PbIn2O4 in Fd-3m / r²SCAN / hole conductivity effective mass (directional harmonic mean) 1.375 m_e / modulus of rigidity (Hill average) 25.41 GPa / E_Hill 71.63 GPa / elastic constant C11 163.5 GPa / elastic constant C12 116.5 GPa
orthorhombic PbZrO3 in Amm2, [001] axis strained uniaxially by +1.5% / AK13 / hole conductivity effective mass (directional harmonic mean) 0.788 m_e
monoclinic Al2Ga2S5Se in C2 / SCAN / hole conductivity effective mass (directional harmonic mean) 0.647 m_e
monoclinic C30H18 in C2/c, pressure: 8 GPa / rVV10 / hole conductivity effective mass (directional harmonic mean) 0.937 m_e